Calculated properties

δ-GaSe in P6₃mc by r2SCAN and r2SCAN+rVV10 (remark: signs depend on the cell's orientation) → r33 Pockels coefficient 0.15 pm/V, r51 Pockels coefficient 0.09 pm/V, r13 Pockels coefficient 0.07 pm/V
monoclinic Zn₂MgSe₃ in Cc, CB electrons by r2SCAN+SOC → Seebeck coefficient at 900 K and a carrier concentration of 1e+18 cm⁻³ -407 uV/K, Seebeck coefficient at 900 K and a carrier concentration of 1e+19 cm⁻³ -217 uV/K, Seebeck coefficient at 900 K and a carrier concentration of 1e+20 cm⁻³ -76 uV/K
monoclinic MgAg₂SiSe₃S in Cm by r2SCAN+SOC → 900 K thermoelectric power (TEP) without doping -568 uV/K
α-V₂O₅ in Pmmn, at 600 kelvin by r2SCAN+rVV10 → lattice thermal conductivity along the a axis within a single 100 nm grain 4.9 W/mK, intragranular κ_lat along the b axis (grain size 100 nm) 2.8 W/mK, c-axis lattice thermal conductivity of a single 100 nm grain 1.9 W/mK
BiAsSe3 in P21/m, holes by HSE06+SOC → Seebeck coefficient at 300 K and a carrier concentration of 1e+18 cm⁻³ 541 uV/K, Seebeck coefficient at 300 K and a carrier concentration of 1e+19 cm⁻³ 345 uV/K, Seebeck coefficient at 300 K and a carrier concentration of 1e+20 cm⁻³ 163 uV/K, Seebeck coefficient at 300 K and a carrier concentration of 1e+21 cm⁻³ 50 uV/K
monoclinic Ag₂SiS₃ in Cc by r2SCAN meta-GGA → mean atomic volume 21.2 A^3/atom
trigonal Al₂MgO₄ in P3m1 by r2SCAN meta-GGA → root-mean-square displacement of Mg along one axis at 298 K 0.063 Å, root-mean-square displacement of Al along one axis at 298 K 0.057 Å, root-mean-square displacement of O along one axis at 298 K 0.062 Å
orthorhombic ZrCuKSe₃ in Cmcm by r2SCAN+SOC (remark: The undoped crystal's own electrons and holes change the coefficient by 10 μV/K or more up to 10¹⁹ per cm³ at 600 K and up to 10¹⁹ at 900 K, and the second set's often at heavier doping and lower temperature too. Those values hang on the gap, and on giving electrons and holes the same relaxation time. r2SCAN usually makes a gap too narrow. HSE06 gives these bands a gap of 0.96 eV) → intrinsic c-axis conductivity per unit relaxation time (σc/τ) at T = 300 K 0.00018 ×10¹⁸ per Ω m s, intrinsic c-axis conductivity per unit relaxation time (σc/τ) at T = 600 K 0.052 ×10¹⁸ per Ω m s, intrinsic c-axis conductivity per unit relaxation time (σc/τ) at T = 900 K 0.42 ×10¹⁸ per Ω m s